| Crystal | Space group | Theory | Calculated smallest valence-to-conduction band separation at the same k-point [eV] | Calculated band gap including spin-orbit coupling [eV] |
|---|---|---|---|---|
| In3Ga9O17 | P63/mmc | HSE06 | 2.95 | 2.47 |